We ran HSE06 on a vacancy on the Ga site near the interface of SiO2 on both polar surfaces of Al0.25Ga0.75N (at 5.8 Å into Al0.25Ga0.75N off interface 1, the Al0.25Ga0.75N (0001) metal-polar face bordering SiO2, with bonds to 4 N) (remark: one site in one model; a metastable level; the defect moves or rebonds away from this site; a broken-symmetry spin state; this method missed its lab check; includes rebonding) and found that its defect level above the Al0.25Ga0.75N VBM for a change of charge from +2 to +1 with atoms frozen in the initial-state geometry is 2.34 eV, its E_relax after vertical transition (+2 → +1) is 1.50 eV and its ΔQ (+2/+1) is 12.6 amu^½ Å.